HCHO* → HCO* + H* on the Sc/Si-terminated ScSi(010) surface (lattice constants c < a < b) was studied in harmonic transition-state theory on r²SCAN+rVV10//rev-vdW-DF2 (remark: the same calculation in rev-vdW-DF2 missed its lab check on barriers), where its log10 of the forward rate constant in s⁻¹ at 200 °C equals 3.9, its log10 of the forward rate constant in s⁻¹ at 300 °C equals 5.6, its log10 of the forward rate constant in s⁻¹ at 400 °C equals 6.7 and its log10 of the reactive uptake coefficient per gas-surface collision at T = 300 °C equals 0.0.

Within scalar-relativistic MP2, a free pair of neutral vanadium and tungsten atoms (lowest-energy spin-unrestricted solution found) (remark: less sure, as one determinant describes the pair poorly; unlike r2SCAN's) is found to have a Nα − Nβ at R = 2 Å of 5.

Within r²SCAN-D4//ωB97X-D3(BJ), an intermediate of the gas-phase oxidative addition Mo(CH2CHCH2)Cp(CO) + H2 → MoH2(CH2CHCH2)Cp(CO) (spin singlet, original and newly formed bonds coexisting) (remark: not checked against measurements) is found to have a ΔH_298 with respect to the isolated reactants of -85.1 kJ/mol.

GaEt3 adsorbed on bare Si(100), with buckled dimers (p(2×2)) (molecularly adsorbed at 0.85 per nm²) was studied in ωB97M-V//r²SCAN+rVV10 (remark: the same calculation in r2SCAN+rVV10 missed its lab check; at best metastable, as a reacted form is lower in r2SCAN+rVV10), where its binding energy to the surface (negative if bound) equals -1.33 eV.